DFT results

- TiZrCN [R3m], on the lattice of HfZrCN: DFT-HSE06 DOS near E<sub>F</sub> (about ±0.2 eV) 0.268 states/eV per atom, mean Fermi velocity ⟨v<sub>F</sub>⟩ 7.374 10⁵ m/s
- ZrTaAlC [P63mc], on the lattice of TiTaAlC: DFT (LDA) DOS near E<sub>F</sub> (about ±0.2 eV) 0.281 states/eV per atom
- intermetallic Ba<sub>2</sub>Pd<sub>3</sub> [Immm, orthorhombic], in the unit cell of Sr<sub>2</sub>Pd<sub>3</sub>: PBEsol+SOC DOS near E<sub>F</sub> (about ±0.2 eV) 0.291 states/eV per atom
- intermetallic ScAuAg [I4mm, tetragonal], uniaxial strain ε = -1% along [110]: OFR2 DOS near E<sub>F</sub> (about ±0.2 eV) 0.356 states/eV per atom, mean Fermi velocity ⟨v<sub>F</sub>⟩ 5.555 10⁵ m/s, strain energy per atom 1.137 meV/atom, uniaxial stress σ (positive in tension) -1.931 GPa
- Hf2Cr3Mn [R-3m]: DFT-PBEsol DOS near E<sub>F</sub> (about ±0.2 eV) 0.691 states/eV per atom
- intermetallic TaZrMn<sub>4</sub> [F-43m, cubic]: DFT (LDA) DOS near E<sub>F</sub> (about ±0.2 eV) 1.507 states/eV per atom, spin polarization near the Fermi level 0.32 %, max. atomic spin moment m<sub>s</sub> 0.518 μ_B
- CGeTi<sub>2</sub> MAX phase [P6<sub>3</sub>/mmc, hexagonal], (10-10) biaxial strain, ε = +1.5%: DFT-HSE06 DOS near E<sub>F</sub> (about ±0.2 eV) 0.302 states/eV per atom, strain energy per atom 7.148 meV/atom, half-trace of the in-plane stress tensor (compression negative) 5.650 GPa
- F<sub>2</sub>K<sub>3</sub>N<sub>4</sub>Na [Cm, monoclinic]: r2SCAN+SOC DOS near E<sub>F</sub> (about ±0.2 eV) 0.442 states/eV per atom
- intermetallic ScZnGaIn [Pmmm, orthorhombic]: DFT-r2SCAN DOS near E<sub>F</sub> (about ±0.2 eV) 0.291 states/eV per atom, mean Fermi velocity ⟨v<sub>F</sub>⟩ 8.333 10⁵ m/s, direction-averaged Drude plasma frequency 5.671 eV, orientationally averaged ρλ figure of merit 14.18 10⁻¹⁶ Ω m²
- intermetallic ScHfPtPd [F-43m, cubic]: DFT-PBEsol DOS near E<sub>F</sub> (about ±0.2 eV) 0.809 states/eV per atom, mean Fermi velocity ⟨v<sub>F</sub>⟩ 4.945 10⁵ m/s, VRH shear modulus G 38.84 GPa, Young's modulus (Voigt–Reuss–Hill average) 107.8 GPa, second-order elastic constant C<sub>11</sub> 191.9 GPa, second-order elastic constant C<sub>12</sub> 143.5 GPa
- yttrium gallium selenide Y<sub>3</sub>GaSe<sub>2</sub> [Immm, orthorhombic]: HSE03 DOS near E<sub>F</sub> (about ±0.2 eV) 0.173 states/eV per atom, VRH shear modulus G 46.02 GPa, Young's modulus (Voigt–Reuss–Hill average) 113.7 GPa, VRH Poisson's ratio 0.235, isotropic aggregate V<sub>P</sub> 4.885 km s⁻¹, aggregate shear-wave velocity V<sub>S</sub> 2.873 km s⁻¹
- quaternary Heusler CoCrFeGa: DFT-PBEsol (remark: doubtful) DOS near E<sub>F</sub> (about ±0.2 eV) 0.448 states/eV per atom, mean Fermi velocity ⟨v<sub>F</sub>⟩ 1.923 10⁵ m/s, spin polarization near the Fermi level 16.89 %, VRH shear modulus G 91.96 GPa, Young's modulus (Voigt–Reuss–Hill average) 237.8 GPa, second-order elastic constant C<sub>11</sub> 253.1 GPa
- WMoGe2Si2 [Cm]: BEEF-vdW DOS near E<sub>F</sub> (about ±0.2 eV) 0.138 states/eV per atom
- FePdPt2 [P4/mmm]: DFT-PBEsol DOS near E<sub>F</sub> (about ±0.2 eV) 1.071 states/eV per atom, VRH shear modulus G 86.97 GPa, Young's modulus (Voigt–Reuss–Hill average) 232.5 GPa, second-order elastic constant C<sub>11</sub> 318.8 GPa, second-order elastic constant C<sub>12</sub> 213.4 GPa, second-order elastic constant C<sub>13</sub> 193.3 GPa
- cesium zinc fluoride Cs<sub>2</sub>ZnF<sub>5</sub> [P4/mmm, tetragonal], (001) biaxial strain, ε = +2%: WC (remark: doubtful: the average over energy may be far from the value at the Fermi level itself, and can even change the other way) DOS near E<sub>F</sub> (about ±0.2 eV) 0.883 states/eV per atom
- L12 AuCu3 [Pm-3m]: HISS DOS near E<sub>F</sub> (about ±0.2 eV) 0.163 states/eV per atom, mean Fermi velocity ⟨v<sub>F</sub>⟩ 12.67 10⁵ m/s